SrZn2Ti2O7 in Imm2, at 300 K by r²SCAN => upper cut-off frequency enclosing 50% of the integrated spectral thermal conductivity κ(ω) 61 cm^-1, upper cut-off frequency enclosing 90% of the integrated spectral thermal conductivity κ(ω) 210 cm^-1